Simulation summary

When lithium gold chloride (LiAuCl2) (R-3m, no. 166) is calculated with HSE, the volume is 23 Å³ per atom. We ran GGA-PBEsol on Al2 Ga1 In5 N2 P6 (Cm, no. 8) (uniaxial [001] strain of +2%) and found that its theoretical band gap is 0.0 eV. When K2 O7 Sb2 Sr1 (I4/mmm, no. 139) is calculated with optB88-vdW (remark: without LO-TO splitting), the top optical phonon is 681 cm⁻¹. When Al1 Fe1 Si1 (I4mm, no. 107) is calculated with GGA-PBEsol, the elastic constant C12 is 157.1 GPa, the elastic constant C13 is 120.2 GPa, the elastic constant C33 is 250.5 GPa, the elastic constant C44 is 158.6 GPa, the largest spin moment on one atom is 0.996 μB and the magnetocrystalline anisotropy (positive for an easy axis) is -0.046 meV/atom. We ran r²SCAN on hafnium germanide (HfGe2) (Cmcm, no. 63) (uniaxial [100] strain of +1.5%) and found that its density of states within about 0.2 eV of the Fermi level is 0.274 states/eV per atom, its energy relative to the unstrained cell is 1.902 meV/atom and its uniaxial stress, positive in tension is 2.411 GPa. When Al1 As2 Ga2 P1 (Imm2, no. 44) is calculated with HSEsol, the theoretical band gap is 2.0 eV. When calcium lanthanum rhodium germanide (CaLaRh4Ge4) (P4/mmm, no. 123) is calculated with WC, the density of states within about 0.2 eV of the Fermi level is 0.450 states/eV per atom. When yttrium copper oxide (Y2CuO4) (I4/mmm, no. 139) is calculated with GGA-PBEsol, the energy of formation is -2.8 eV per atom. When F1 H5 K2 Sn1 (I4mm, no. 107) is calculated with r²SCAN, the energy of formation is -0.6 eV per atom. We ran r2SCAN+rVV10 on Ag2Mo2O7 (P-1) (remark: doubtful) and found that its hole mass (harmonic mean over directions) is 1.899 m_e. When lithium tantalum oxide (LiTaO2) (R3m, no. 160) is calculated with LDA, the shear modulus (Hill average) is 98.81 GPa, the Young's modulus (Hill average) is 250.1 GPa, the elastic constant C11 is 503.6 GPa, the elastic constant C12 is 117.5 GPa and the elastic constant C13 is 38.27 GPa. When Cs1 O8 Sc1 Se2 (P-3m1, no. 164) is calculated with GGA-PBEsol, the lowest optical phonon at the zone centre (negative if imaginary) is -92.29 cm⁻¹, the onset of strong absorption (10 per μm) is 4.448 eV, the reflectance at 589 nm is 8.544 %, the refractive index at 589 nm is 1.826, the extinction coefficient at 589 nm is 0.000 and the refractive index at 193 nm is 1.839. When Ge2 Se1 Te2 (Cmc21, no. 36) is calculated with r²SCAN, the energy of formation is 0.0 eV per atom. When Ag3AlGa2S6 (P31c) (+2.4% uniaxial strain along [11-20]) is calculated with r²SCAN (remark: doubtful: the result may have an error that comes from the set-up or the analysis), the mean electron mass is 0.42 electron masses. When Ti3Ru5 intermetallic (P4/mmm, no. 123) is calculated with PET-OMat-S (machine-learned potential), the energy of formation is -0.4 eV per atom. When iron gallium sulfide (Fe2Ga2S5) (P63/mmc, no. 194) is calculated with LDA, the density of states within about 0.4 eV of the Fermi level is 0.472 states/eV per atom.